Simulation summary

compound  symmetry  system  functional  remark  calculated band gap [eV]
CoNi3Cu4  Cmm2  -  HISS  -  0.0
Mn3IrRhSe8  Cm  at p = 2 GPa  HSE12s  not the ground state  0.0
La3Pb7  Cmmm  -  HSE06 hybrid DFT  -  0.0
In2Ga3AlAs6  P2  -  HSE06 hybrid DFT  -  1.1
Mg2BeZn2Te5  I-4m2  -2.4% [110] uniaxial strain, lateral dimensions fixed  HSE06 hybrid DFT  -  2.8
IrPb2  Fm-3m  -  BLYP  -  0.0
La2GeBr2  P-3m1  -  HSE12s  -  0.6
HgZn3S4  P3m1  (0001) biaxial strain, ε = -1%  evGW0@r2SCAN  -  2.0